Calculated properties

Crystal, Symmetry, Case, Theory, Remark, Result, experiment
Li2BiTaO6, R3, -, DFT-HSE06, -, calculated smallest valence-to-conduction band separation at the same k-point 3.00 eV; calculated electronic band gap Eg with SOC included 2.97 eV, -
Zn₃PtYSr₂K, P6̄m2, -, r2SCAN+rVV10, the magnetic order is undecided, maximum magnetic moment on an individual atom 0.02 μB; magnetic polarization J 0.01 T; magnitude of the spin polarisation P at the Fermi energy 17 %, -
Na2MgPt3, P63/mmc, -, DFT-r2SCAN, -, ρ 10.07 g/cm^3; decomposition energy ΔEd (compound minus competing phases) -24 meV/atom; atomisation energy per atom 4.03 eV/atom; total density of states (TDOS) at EF 0.36 per eV per atom, -
Al₂GeSe₄, R3̄m, -, HSE06+D3, -, E_f -0.7 eV/atom, -
Ge2SeS, R3m, -, G₀W₀@r2SCAN (with r2SCAN's spin-orbit coupling added), -, "calculated direct bandgap Eg,dir (G0W0 with SOC) 0.69 eV; smallest vertical gap minus band gap by single-shot GW including spin-orbit effects 0.11 eV", -
WFeBa₂O₆ double perovskite, Fm3̄m, -, DFT-r2SCAN, -, ρ 7.65 g/cm^3; decomposition energy ΔEd (compound minus competing phases) -1 meV/atom; atomisation energy per atom 6.04 eV/atom; total density of states (TDOS) at EF 0.20 per eV per atom, -
Th₃YCa₂Sb₆, C2/m, -, DFT-r2SCAN, -, atomic volume 32 A^3/atom, -
Ni₄KO₈, R3̄m, -, r2SCAN+U, -, atomic volume 14 A^3/atom, -
InNi₂Nd₂, I4₁/amd, -, DFT-r2SCAN, -, atomic volume 22 A^3/atom, -
ordered Hf₀.₅Zr₀.₅O₂, Cmmm, -, DFT-HSE06, -, calculated band gap 5.3 eV, -
CoFeSi2O6, P21/c, -, r2SCAN+U, -, ρ 4.08 g/cm^3; decomposition energy ΔEd (compound minus competing phases) -1 meV/atom, -
CuCo₃, R3̄m, -, DFT-r2SCAN, -, atomic volume 11 A^3/atom, -
Ni(NO3)2, P-1, -, r2SCAN+U+rVV10, -, ρ 3.15 g/cm^3; decomposition energy ΔEd (compound minus competing phases) 30 meV/atom, -
marcasite-type ruthenium diantimonide, -, -, DFT-r2SCAN, -, ρ 8.87 g/cm^3; decomposition energy ΔEd (compound minus competing phases) -139 meV/atom; atomisation energy per atom 4.08 eV/atom, "density = 9.063 g/cm³ (loellingite, 298 K)"
Be₄PoSe₃, Pmn2₁, -, r2SCAN+rVV10, -, compression modulus 71 GPa, -
ScLaGe, P4/nmm, -, DFT-r2SCAN, -, maximum magnetic moment on an individual atom 0.51 μB; magnetic polarization J 0.26 T; magnitude of the spin polarisation P at the Fermi energy 13 %; ferromagnetic stabilization energy relative to the lowest competing magnetic order 30 meV per magnetic atom, -
Hf5ZrN5, C2/m, (010) surface, DFT-r2SCAN, -, vacuum work function 2.7 eV, -
MgC2, P42/mnm, -, DFT-r2SCAN, -, particle elongation (Gibbs–Wulff construction) 1; Wulff shape flatness 1.78; relative area of the most exposed facet family in the Wulff construction 47 %; area-averaged γ of the equilibrium crystal shape (ECS) 0.61 J m⁻²; formation energy of a 5 nm nanoparticle 0.381 eV/atom; sphericity of the Wulff shape 0.82, -
YB3O6, C2, -, DFT-HSE06, -, calculated band gap 6.8 eV, -
cadmium gallium selenide, Pc, La_Cd, a hydrogen-like model (on r2SCAN+rVV10's band mass), a hydrogen-like estimate, La donor level below the conduction band minimum (HSE06) 0.03 eV; HSE06-calculated depth ΔE of the deepest defect level from the closer of Ec and Ev 0.03 eV, -
Ba₃KSiS₃, I4̄3m, -, DFT-HSE06, -, calculated band gap 1.9 eV, -
Pt₃Fe₁₃, Amm2, -, DFT-r2SCAN, -, ΔE for the lowest-energy site swap of two unlike atoms -0.26 eV, -
Pd₂Mg₂₁Ca₁₁Li₂O₃₆, Cm, -, PBE0, the magnetic order is undecided, maximum magnetic moment on an individual atom 0.54 μB; magnetic polarization J 0.00 T; ferromagnetic stabilization energy relative to the lowest competing magnetic order -2 meV per magnetic atom, -
Al₃LuC₃, R3m, -, DFT-r2SCAN, -, compression modulus 170 GPa, -